| crystal | symmetry | case | functional | remark | result |
|---|---|---|---|---|---|
| trigonal Sn2CuAu | P-3m1 | neutral Sn vacancy defect (Vac_{Sn}) (next to 6 Au), 36 atoms/cell | GGA-PBEsol | - | average DOS within approximately ±0.4 eV of the Fermi level 0.368 states/eV per atom |
| orthorhombic Al4Ni2ScCa | Amm2 | - | HSE | - | average DOS within approximately ±0.4 eV of the Fermi level 0.375 states/eV per atom |
| HfPtPdCu | I-4m2 | neutral Pd-on-Pt antisite, 32-atom cell | r2SCAN+SOC | - | average DOS within approximately ±0.4 eV of the Fermi level 0.345 states/eV per atom |
| Mn2CoNi5 | P4/mmm | - | r²SCAN | - | average DOS within approximately ±0.4 eV of the Fermi level 0.632 states/eV per atom; spin polarisation of the electronic states near the Fermi level -41.54 %; largest on-site spin moment 3.646 μB |
| CdSn3Se4 | P4/mmm | - | HSE | - | average DOS within approximately ±0.4 eV of the Fermi level 0.060 states/eV per atom |
| hexagonal IrRu | P-6m2 | Ni on the Ir site (Ni_{Ir}) (next to 12 Ir), 6.25% Ni doping | HSE | - | average DOS within approximately ±0.4 eV of the Fermi level 0.731 states/eV per atom |
| 4Ha-tantalum(IV) selenide | - | Ga on the Ta site (Ga_{Ta}) (site 1 of 3), 6.25% Ga doping | rVV10 | - | average DOS within approximately ±0.4 eV of the Fermi level 0.665 states/eV per atom |
| tetragonal Au2PtY | I-4m2 | neutral Y antisite on the Au site (Y_{Au}) (site 2 of 2), 36 atoms/cell | r²SCAN | - | average DOS within approximately ±0.4 eV of the Fermi level 0.348 states/eV per atom |
| Nb5W4Al | P4/mmm | neutral Al-on-W antisite (14-fold site), 40-atom cell | HSE | - | average DOS within approximately ±0.4 eV of the Fermi level 0.511 states/eV per atom |
| cubic Ag3AsSe4 | P-43m | - | HISS | - | average DOS within approximately ±0.4 eV of the Fermi level 0.219 states/eV per atom |
| rhombohedral Hf2CN | R3m | neutral N antisite on the C site (N_{C}), 28 atoms/cell | r2SCAN+D3(BJ)-ATM | - | average DOS within approximately ±0.4 eV of the Fermi level 0.295 states/eV per atom |
| monoclinic WTi4Ge3 | C2/c | neutral Ge vacancy defect (Vac_{Ge}) (next to 8 Ti and 2 W), 32 atoms/cell | HSE | - | average DOS within approximately ±0.4 eV of the Fermi level 0.533 states/eV per atom |
| tetragonal AuPd5Sr8 | I-4 | Ca on the Sr site (Ca_{Sr}) (next to 1 Au and 2 Pd), 1 in every 16 substituted | r²SCAN | - | average DOS within approximately ±0.4 eV of the Fermi level 0.464 states/eV per atom |
| cubic IrRuTaSc | F-43m | neutral Sc vacancy defect (Vac_{Sc}), 32 atoms/cell | OFR2 | - | average DOS within approximately ±0.4 eV of the Fermi level 0.772 states/eV per atom |
| tetragonal Mo5Ta4Ti | P4/mmm | - | r²SCAN | - | average DOS within approximately ±0.4 eV of the Fermi level 0.935 states/eV per atom |
| LaIr4B4 | P42/n | neutral Ir vacancy, 36-atom cell | GGA-PBEsol | - | average DOS within approximately ±0.4 eV of the Fermi level 0.345 states/eV per atom |
| hexagonal vanadium(II) sulfide (VS) | P-6m2 | In on the vanadium site (In_{V}), 1 in every 18 substituted | HSE | doubtful: the cell isn't fully relaxed | average DOS within approximately ±0.4 eV of the Fermi level 0.497 states/eV per atom |
| MnAgZn | P4/nmm | neutral Mn-on-Zn antisite, 24-atom cell | GGA-PBEsol | doubtful | average DOS within approximately ±0.4 eV of the Fermi level 0.589 states/eV per atom; spin polarisation of the electronic states near the Fermi level 2.25 %; net magnetic moment of the simulation cell (spin only) 3.987 μB; largest on-site spin moment 3.372 μB |
| tetragonal NiCoMo2Ti4 | I4/mmm | - | HSE | - | average DOS within approximately ±0.4 eV of the Fermi level 0.675 states/eV per atom |
| tetragonal Cr5V3 | P4/mmm | neutral O interstitial (O_{i}), 32 atoms/cell | r2SCAN+rVV10 | - | average DOS within approximately ±0.4 eV of the Fermi level 0.606 states/eV per atom |
| SrMgIn2Al | I-4m2 | Cd substituting for Mg, 1 in 5 | GGA-PBEsol | - | average DOS within approximately ±0.4 eV of the Fermi level 0.276 states/eV per atom |
| cubic Cu3CaO4 | Pm-3n | neutral O vacancy defect (Vac_{O}), 32 atoms/cell | r2SCAN+rVV10 | - | average DOS within approximately ±0.4 eV of the Fermi level 0.376 states/eV per atom |
| tetragonal dizirconium silicide (Zr2Si) | I4/mcm | Mo on the Si site (Mo_{Si}), 1 in every 8 substituted | r²SCAN | - | average DOS within approximately ±0.4 eV of the Fermi level 0.703 states/eV per atom |
| rhombohedral SnIn2MnO6 | R-3 | neutral In vacancy defect (Vac_{In}), 30 atoms/cell | vdW-DF | not the ground state | average DOS within approximately ±0.4 eV of the Fermi level 0.068 states/eV per atom; spin polarisation of the electronic states near the Fermi level 96.55 %; net magnetic moment of the simulation cell (spin only) 12 μB; largest on-site spin moment 4.575 μB |